Simulation summary

We ran r²SCAN on L12 Co₃Nb (Pm3̄m, No. 221) and found that its n(Nb 4d) per atom summed over filled states is 4.4, its EF-referenced center of mass of the occupied Nb 4d partial DOS is -3.32 eV, its n(Co 3d) per atom summed over filled states is 7.9 and its EF-referenced center of mass of the occupied Co 3d partial DOS is -1.99 eV.
We ran r²SCAN on Ni₂Y₂Te (P6̄m2, No. 187) and found that its n(Te 5p) per atom summed over filled states is 4.6 and its EF-referenced center of mass of the occupied Te 5p partial DOS is -3.33 eV.
When BaV2TeO8 (C2/m) is calculated with r²SCAN, the n(Te 5p) per atom summed over filled states is 1.5, the occupied Te 5p band centre relative to the VBM is -6.33 eV, the n(O 2p) per atom summed over filled states is 4.9 and the occupied O 2p band centre relative to the VBM is -3.45 eV.
When CrPbNaF₆ (P3̄1c, No. 163) is calculated with r2SCAN+U, the n(Pb 6s) per atom summed over filled states is 1.9, the occupied Pb 6s band centre relative to the VBM is -5.20 eV, the n(Pb 6p) per atom summed over filled states is 0.6, the occupied Pb 6p band centre relative to the VBM is -4.45 eV, the n(Cr 3d) per atom summed over filled states is 3.9 and the occupied Cr 3d band centre relative to the VBM is -2.14 eV.
We ran r²SCAN on Ga₆InMg₅ (Immm, No. 71) and found that its n(Ga 4p) per atom summed over filled states is 2.6 and its EF-referenced center of mass of the occupied Ga 4p partial DOS is -3.25 eV.
We ran r²SCAN on AuMoV₁₄ (P4/mmm, No. 123) and found that its n(V 3d) per atom summed over filled states is 4.0, its EF-referenced center of mass of the occupied V 3d partial DOS is -1.44 eV, its n(Mo 4d) per atom summed over filled states is 5.5, its EF-referenced center of mass of the occupied Mo 4d partial DOS is -2.32 eV, its n(Au 5d) per atom summed over filled states is 9.4 and its EF-referenced center of mass of the occupied Au 5d partial DOS is -6.02 eV.
When In₄Pt₂Pd (R3̄m, No. 166) is calculated with r²SCAN, the n(In 5p) per atom summed over filled states is 1.8 and the EF-referenced center of mass of the occupied In 5p partial DOS is -3.48 eV.
When SnPt₉Y₂ (P4/mmm, No. 123) is calculated with r²SCAN, the n(Y 4d) per atom summed over filled states is 2.2, the EF-referenced center of mass of the occupied Y 4d partial DOS is -3.37 eV, the n(Pt 5d) per atom summed over filled states is 9.0, the EF-referenced center of mass of the occupied Pt 5d partial DOS is -3.12 eV, the n(Sn 5s) per atom summed over filled states is 1.4 and the EF-referenced center of mass of the occupied Sn 5s partial DOS is -7.99 eV.
We ran r²SCAN on BaZn₃C₄O₁₂ (R32, No. 155) and found that its n(Ba 5p) per atom summed over filled states is 5.9, its occupied Ba 5p band centre relative to the VBM is -10.61 eV, its n(Zn 3d) per atom summed over filled states is 10, its occupied Zn 3d band centre relative to the VBM is -4.51 eV, its n(C 2p) per atom summed over filled states is 1.4 and its occupied C 2p band centre relative to the VBM is -6.52 eV.
When Sn₇Mg₁₂Ba₂ (P3̄, No. 147) is calculated with r²SCAN, the n(Ba 5p) per atom summed over filled states is 6.0, the occupied Ba 5p band centre relative to the VBM is -14.40 eV, the n(Sn 5s) per atom summed over filled states is 1.7, the occupied Sn 5s band centre relative to the VBM is -7.70 eV, the n(Sn 5p) per atom summed over filled states is 4.5 and the occupied Sn 5p band centre relative to the VBM is -2.37 eV.
When Ba₂TeSe (R3̄m, No. 166) is calculated with r2SCAN+rVV10, the n(Se 4p) per atom summed over filled states is 5.5 and the occupied Se 4p band centre relative to the VBM is -1.24 eV.
When Ca4Au5In (P4/mmm) is calculated with r²SCAN, the n(Au 5d) per atom summed over filled states is 9.8, the EF-referenced center of mass of the occupied Au 5d partial DOS is -4.66 eV, the n(In 5s) per atom summed over filled states is 1.5, the EF-referenced center of mass of the occupied In 5s partial DOS is -5.07 eV, the n(In 5p) per atom summed over filled states is 2.2 and the EF-referenced center of mass of the occupied In 5p partial DOS is -3.64 eV.
We ran r2SCAN+rVV10 on C₈H₂₄N₂O₄S (P4₂/nmc, No. 137) and found that its n(N 2p) per atom summed over filled states is 2.3, its occupied N 2p band centre relative to the VBM is -6.29 eV, its n(S 3p) per atom summed over filled states is 1.2 and its occupied S 3p band centre relative to the VBM is -5.49 eV.
When K₄GeSiSe₆ (P1, No. 1) is calculated with r2SCAN+rVV10, the n(K 3p) per atom summed over filled states is 6.0, the occupied K 3p band centre relative to the VBM is -13.05 eV, the n(Ge 4s) per atom summed over filled states is 1.3, the occupied Ge 4s band centre relative to the VBM is -9.20 eV, the n(Ge 4p) per atom summed over filled states is 2.3 and the n(Si 3p) per atom summed over filled states is 2.3.
We ran r2SCAN+rVV10 on C₁₀H₁₃CuN₃O₇ (P1̄, No. 2) and found that its n(N 2p) per atom summed over filled states is 3.6, its occupied N 2p band centre relative to the VBM is -5.50 eV, its n(H 1s) per atom summed over filled states is 0.5, its occupied H 1s band centre relative to the VBM is -6.83 eV, its n(Cu 3d) per atom summed over filled states is 9.3 and its occupied Cu 3d band centre relative to the VBM is -1.93 eV.
When CaZnIn3 (I4mm) is calculated with r²SCAN, the n(Zn 3d) per atom summed over filled states is 10, the EF-referenced center of mass of the occupied Zn 3d partial DOS is -7.84 eV, the n(In 5s) per atom summed over filled states is 1.2, the EF-referenced center of mass of the occupied In 5s partial DOS is -5.78 eV, the n(In 5p) per atom summed over filled states is 2.5 and the EF-referenced center of mass of the occupied In 5p partial DOS is -3.11 eV.
We ran r2SCAN+rVV10 on C16H18N2O3 (P21) and found that its n(N 2p) per atom summed over filled states is 3.8 and its occupied N 2p band centre relative to the VBM is -5.97 eV.
We ran r²SCAN on CuPt₄Pd₄ (I4/mmm, No. 139) and found that its n(Pd 4d) per atom summed over filled states is 9.2, its EF-referenced center of mass of the occupied Pd 4d partial DOS is -2.77 eV, its n(Pt 5d) per atom summed over filled states is 9.0, its EF-referenced center of mass of the occupied Pt 5d partial DOS is -3.13 eV, its n(Cu 3d) per atom summed over filled states is 9.8 and its EF-referenced center of mass of the occupied Cu 3d partial DOS is -2.08 eV.
When Zr₄NS₅ (C2/m, No. 12) is calculated with r²SCAN, the n(Zr 4d) per atom summed over filled states is 2.5, the EF-referenced center of mass of the occupied Zr 4d partial DOS is -3.46 eV, the n(N 2p) per atom summed over filled states is 4.1, the EF-referenced center of mass of the occupied N 2p partial DOS is -5.04 eV, the n(S 3p) per atom summed over filled states is 4.5 and the EF-referenced center of mass of the occupied S 3p partial DOS is -3.60 eV.
We ran r²SCAN on K2(O2)Cl (I4/mmm) and found that its n(K 3p) per atom summed over filled states is 6.0, its occupied K 3p band centre relative to the VBM is -13.57 eV, its n(Cl 3p) per atom summed over filled states is 5.8, its occupied Cl 3p band centre relative to the VBM is -3.01 eV, its n(O 2p) per atom summed over filled states is 4.2 and its occupied O 2p band centre relative to the VBM is -4.29 eV.
When Sc7Au2Se2 (Imm2) is calculated with r²SCAN, the n(Sc 3d) per atom summed over filled states is 1.9, the EF-referenced center of mass of the occupied Sc 3d partial DOS is -1.82 eV, the n(Au 5d) per atom summed over filled states is 9.5, the EF-referenced center of mass of the occupied Au 5d partial DOS is -5.51 eV, the n(Se 4p) per atom summed over filled states is 4.8 and the EF-referenced center of mass of the occupied Se 4p partial DOS is -5.03 eV.
We ran r2SCAN+rVV10 on C₂₁H₁₄IN (P1̄, No. 2) and found that its n(C 2p) per atom summed over filled states is 2.8, its occupied C 2p band centre relative to the VBM is -4.81 eV, its n(H 1s) per atom summed over filled states is 0.7, its occupied H 1s band centre relative to the VBM is -5.87 eV, its n(N 2p) per atom summed over filled states is 3.5 and its occupied N 2p band centre relative to the VBM is -3.47 eV.
When InNi₂Zr₂ (P4₂/mnm, No. 136) is calculated with r²SCAN, the n(Zr 4d) per atom summed over filled states is 3.1, the EF-referenced center of mass of the occupied Zr 4d partial DOS is -2.29 eV, the n(Ni 3d) per atom summed over filled states is 8.8, the EF-referenced center of mass of the occupied Ni 3d partial DOS is -2.17 eV, the n(In 5s) per atom summed over filled states is 1.1 and the EF-referenced center of mass of the occupied In 5s partial DOS is -6.32 eV.
We ran r²SCAN on HfFeCoB2 (I-4m2) and found that its n(B 2p) per atom summed over filled states is 2.7 and its EF-referenced center of mass of the occupied B 2p partial DOS is -4.13 eV.